DFT results

## Cd2FeNpO6 [P-1]
r²SCAN+U results
electron density-of-states effective mass: 2.4 mₑ
CB effective density of states at 300 K: 9.3e+19 per cm³
gap to the next-higher conduction band in the same spin channel: 0.18 eV
exchange splitting between the conduction band minima of the two spin channels: 0.23 eV
effective mass of a hole (m*h): 4.6 mₑ
DOS effective mass m*_DOS (holes): 2.9 mₑ

## TaRbSiS5 [P-1]
r²SCAN+rVV10 results
electron density-of-states effective mass: 1.4 mₑ
CB effective density of states at 300 K: 4e+19 per cm³
splitting between the lowest and second-lowest conduction bands: 0.85 eV
effective mass of a hole (m*h): 1.4 mₑ
DOS effective mass m*_DOS (holes): 2.8 mₑ
effective density of states in the valence band at 300 K: 1.2e+20 per cm³

## C20H12Cl2N2 [P-1]
r²SCAN+rVV10 results
electron density-of-states effective mass: 10 mₑ
CB effective density of states at 300 K: 8.3e+20 per cm³
splitting between the lowest and second-lowest conduction bands: 0.04 eV
effective mass of a hole (m*h): 3.0 mₑ
DOS effective mass m*_DOS (holes): 2.7 mₑ
effective density of states in the valence band at 300 K: 1.1e+20 per cm³

## ScCuRb2Br6 [Fm-3m]
r²SCAN+rVV10 results
electron density-of-states effective mass: 15 mₑ
CB effective density of states at 300 K: 1.5e+21 per cm³
splitting between the lowest and second-lowest conduction bands: 0.00 eV
effective mass of a hole (m*h): 1.6 mₑ
DOS effective mass m*_DOS (holes): 10 mₑ
effective density of states in the valence band at 300 K: 8.2e+20 per cm³

## KYb(BH4)4 [C2/c]
DFT-r2SCAN results
electron density-of-states effective mass: 27 mₑ
CB effective density of states at 300 K: 3.5e+21 per cm³
DOS effective mass m*_DOS (holes): 24 mₑ
effective density of states in the valence band at 300 K: 3e+21 per cm³
spacing between the uppermost valence band and the next one of like spin: 0.00 eV

## Rb3KCe2Se6 [C2/m]
r²SCAN+rVV10 results
electron density-of-states effective mass: 34 mₑ
CB effective density of states at 300 K: 5e+21 per cm³
splitting between the lowest and second-lowest conduction bands: 0.00 eV
effective mass of a hole (m*h): 2.0 mₑ
DOS effective mass m*_DOS (holes): 3.1 mₑ
effective density of states in the valence band at 300 K: 1.4e+20 per cm³

## UAuNaTe3 [Cmcm]
r²SCAN+rVV10 results
electron density-of-states effective mass: 2.2 mₑ
CB effective density of states at 300 K: 8e+19 per cm³
gap to the next-higher conduction band in the same spin channel: 0.12 eV
effective mass of a hole (m*h): 2.4 mₑ
DOS effective mass m*_DOS (holes): 5.4 mₑ
effective density of states in the valence band at 300 K: 3.1e+20 per cm³

## ordered Cs0.5Rb0.5Se [P-62m]
r²SCAN+rVV10 results
electron density-of-states effective mass: 0.83 mₑ
CB effective density of states at 300 K: 1.9e+19 per cm³
splitting between the lowest and second-lowest conduction bands: 0.02 eV
effective mass of a hole (m*h): 3.3 mₑ
DOS effective mass m*_DOS (holes): 11 mₑ
effective density of states in the valence band at 300 K: 9.2e+20 per cm³

## β-Tl2UO8Te2
r²SCAN+rVV10 results
electron density-of-states effective mass: 30 mₑ
CB effective density of states at 300 K: 4.1e+21 per cm³
splitting between the lowest and second-lowest conduction bands: 0.00 eV
effective mass of a hole (m*h): 3.4 mₑ
DOS effective mass m*_DOS (holes): 2.7 mₑ
effective density of states in the valence band at 300 K: 1.1e+20 per cm³

## Na3OsO6H2 [P21/m]
DFT-r2SCAN results
electron density-of-states effective mass: 11 mₑ
CB effective density of states at 300 K: 9e+20 per cm³
gap to the next-higher conduction band in the same spin channel: 0.00 eV
effective mass of a hole (m*h): 29 mₑ
DOS effective mass m*_DOS (holes): 18 mₑ
effective density of states in the valence band at 300 K: 2e+21 per cm³

## SnMnMgLaO6 [Pc]
r²SCAN+U results
electron density-of-states effective mass: 2.7 mₑ
CB effective density of states at 300 K: 1.1e+20 per cm³
gap to the next-higher conduction band in the same spin channel: 1.68 eV
effective mass of a hole (m*h): 4.2 mₑ
DOS effective mass m*_DOS (holes): 6.1 mₑ
effective density of states in the valence band at 300 K: 3.8e+20 per cm³

## hexagonal LaO3H3
DFT-r2SCAN results
electron density-of-states effective mass: 0.63 mₑ
CB effective density of states at 300 K: 1.3e+19 per cm³
splitting between the lowest and second-lowest conduction bands: 1.13 eV
effective mass of a hole (m*h): 1.3 mₑ
DOS effective mass m*_DOS (holes): 1.4 mₑ
effective density of states in the valence band at 300 K: 4.3e+19 per cm³